Computed values

r²SCAN gives Bi$_{2}$GdO$_{4}$I (P4/mmm, tetragonal) a bulk modulus B$_{0}$ of 71 GPa. r²SCAN+rVV10 predicts that Li$_{2}$MnO$_{6}$H$_{6}$ (P$\bar{3}$, trigonal) has an average volume per atom of 7 Å³ per atom. r²SCAN gives Ga$_{2}$Ni (Fm$\bar{3}$m, cubic) a bulk modulus B$_{0}$ of 123 GPa. PBE gives WMn (Pm-3m) an average volume per atom of 14 Å³ per atom. r²SCAN+rVV10 gives CuNaK$_{2}$Cl$_{6}$ (P2$_{1}$/c, monoclinic) an average volume per atom of 24 Å³ per atom. a learned potential, on a structure that the potential relaxed and DFT didn't gives Li9BN4 (C2/m) a mean atomic volume of the structure optimised with a machine-learned potential and not with DFT of 11.34 Å³ per atom, an E$_{f}$ (MLIP energy and geometry, not DFT-relaxed) of -0.569 eV per atom and a machine-learned force field energy above the hull of competing phases (MLFF-optimised geometry, not optimised by DFT) of 86 meV per atom. In the lab, BaSi2 (Pnma) shows a density of 3.68 g/cm³ (orthorhombic BaSi2 type). r²SCAN gives orthorhombic BaSi2 (Pnma) a mass per unit volume of 3.63 g/cm³, a formation energy ΔE$_{cp}$ relative to the most competing phases of -30 meV per atom and a cohesion energy of 4.25 eV per atom. r²SCAN gives Na2Au3Sb2 (R-3m) an average volume per atom of 28 Å³ per atom. r²SCAN+rVV10 gives NiTa$_{3}$Se (P4/mmm, tetragonal) a net magnetic moment μ of 0.0 μ_B/atom. r²SCAN predicts that SnSi$_{2}$O$_{5}$ (C2/c, monoclinic) has a valence-band-edge weight projected onto tin s orbitals of 40 %. When CuS (P63/mmc) is measured, the cohesive energy is 670.2 kJ/mol (standard enthalpy of atomisation at 298 K). When CuS (covellite, P63/mmc) is measured, the density is 4.68 g/cm³ (specific gravity). PBE predicts that CuS (R3m) has a mass per unit volume of 5.06 g/cm³, a formation energy ΔE$_{cp}$ relative to the most competing phases of 149 meV per atom, a cohesion energy of 3.34 eV per atom and a Fermi-level density of states of 0.73 per eV per atom. r²SCAN+rVV10 predicts that CoNaK$_{2}$Cl$_{6}$ (C2/m, monoclinic) has an average volume per atom of 24 Å³ per atom. r²SCAN gives IrLi$_{6}$KO$_{6}$ (R$\bar{3}$m, rhombohedral) (remark: the magnetic order is undecided) a highest magnetic moment on any atom of 0.90 μ_B, a magnetization of 0.17 T and an energy gain of the FM state over the most stable alternative spin configuration of 1 meV per magnetic atom. r²SCAN gives CrCs$_{2}$Te$_{2}$ (Ibam, orthorhombic) a highest magnetic moment on any atom of 3.72 μ_B, a magnetization of 0.21 T, a spin polarization ratio at the Fermi energy (absolute value) of 100 % and an energy gain of the FM state over the most stable alternative spin configuration of 4 meV per magnetic atom. HSE06 gives InCuI$_{2}$ (I4/mcm, tetragonal) a calculated VBM–CBM gap of 0.7 eV. r²SCAN predicts that CuFe2O4 (I-4) has a calculated direct gap E$_{g}$^dir of 0.34 eV. r²SCAN+rVV10 predicts that Tl$_{4}$RbCl$_{5}$ (Cmcm, orthorhombic) has a net magnetic moment μ of 0.0 μ_B/atom. r²SCAN+rVV10 gives chalcopyrite BeSiAs$_{2}$ an average volume per atom of 19 Å³ per atom. r²SCAN+rVV10 predicts that Na$_{2}$GeBr$_{4}$ (Cmmm, orthorhombic) has a shear modulus μ of 11 GPa and an elastic modulus of 27 GPa. r²SCAN+U predicts that MoI$_{2}$Cl (Cmcm, orthorhombic) has a mass per unit volume of 4.28 g/cm³. DD-r²SCANH with spin-orbit coupling gives NaAuC$_{2}$O$_{6}$ (Cmme, orthorhombic) a DD-r²SCANH E$_{g}$(min. direct) − E$_{g}$(fundamental) of 0.00 eV. r²SCAN predicts that InCu$_{3}$Lu$_{2}$ (P6$_{3}$/mmc, hexagonal) has a net magnetic moment μ of 0.0 μ_B/atom. PBE gives CrNdB$_{2}$S (P3m1, trigonal) an average volume per atom of 13 Å³ per atom. r²SCAN predicts that Cs$_{2}$HfF$_{6}$ (cesium hexafluorohafnate) (P$\bar{3}$m1, trigonal) has a net magnetic moment μ of 0.0 μ_B/atom.